DFT results

Formula & Space group & Theory & Remark & Energy of mixing from InGaZnO4 and InAlZnO4 in the R3m structure [meV/atom] \\
\hline
In2AlGaZn2O8 & R3m & DFT-PBE & doubtful: the cell and its end members may not have kept one structure & 1.768 \\
In$_3$Al$_2$GaZn$_3$O$_{12}$ & Cm & DFT-PBEsol & - & -1.451 \\